Calculated properties

When a surface Al atom (bonded to 5 O; 1.4 Å below the adsorbate-free surface's top heavy atom) beside the adsorbed product of the step O-MoCl4* + H2O → O-MoCl3(OH)* + HCl (earlier: MoCl5 binds at O-H and loses Cl as HCl) on hydroxyl-covered (0001) face of alpha-Al<sub>2</sub>O<sub>3</sub> bearing 15.3 bridged OH groups per square nanometre (surface coverage 0.73 nm⁻²) is calculated with r2SCAN on r2SCAN+rVV10 geometries (remark: the product may have lower forms), the net Bader charge of the aluminum atom in the ground state is 2.50 e and the Bader charge of Al with the core hole (hole charge included) is 2.97 e.